r2SCAN predicts that V_O with added F near the a-Al2O3/a-SiO2 interface (at a depth of 1.2 Å in amorphous Al2O3 from interface 1) (remark: one site in one model; a nearby site is lower; a lower state of another sort isn't counted; includes a wider rearrangement of the stack; a lower structure may be missing; not checked against measurements) has an energy to release F to an interstitial site 5.1 Å into amorphous Al2O3, Fermi level at the VBM of amorphous Al2O3 of 1.47 eV and a binding energy of F relative to interstitial F at 5.1 Å into the amorphous Al2O3, positive for bound, E_F at the a-Al2O3 midgap of 1.78 eV.